trigonal InCuAgAu (P3m1, No. 156), (11-20) face, 8.9 Å slab by HSE06 hybrid DFT (remark: doubtful: it includes the strain energy of another functional's geometry) -> surface energy 0.61 J/m2
cubic Pt3O4 (Pm-3n, No. 223), (111) face, 4.8 Å slab by HSE03 (remark: doubtful: it includes the strain energy of another functional's geometry) -> surface energy 1.91 J/m2
tetragonal ordered Ta3W0.5Mo0.5 (I4/mmm, No. 139), (100) face, 11.4 Å slab by SevenNet-l3i5 (machine-learned potential) -> surface energy 1.98 J/m2
tetragonal ZnAu3Y4 (P4/mmm, No. 123), (110) face, 10.1 Å slab by r2SCAN+SOC (remark: doubtful: it includes the strain energy of another functional's geometry) -> surface energy 1.09 J/m2
orthorhombic VTiO4 (Pmma, No. 51), (110) face, 7.9 Å slab by DFT (PBEsol) -> surface energy 1.03 J/m2
tetragonal BaHAt (P4/nmm, No. 129), (100) face, 9.4 Å slab by DFT (PBEsol) -> surface energy 0.37 J/m2
orthorhombic PdPtSi2 (Pmc21, No. 26), (010) face, 18.0 Å slab by r2SCAN meta-GGA -> surface energy 2.09 J/m2
trigonal IrLa2 (P-3m1, No. 164), (10-10) face, 7.3 Å slab by DFT (PBEsol) -> surface energy 0.98 J/m2